DFT results

compound & case & theory & remark & E$_{seg}$ at the most favorable segregation site, relative to a substitutional site in bulk Cu (negative if bound) [eV] \\
\hline
Mg at the Σ5 (210)[001] symmetric tilt grain boundary in fcc Cu & one solute atom per 0.86 nm² & GGA-PBEsol & the same calculation in r2SCAN missed its lab check & -0.60 \\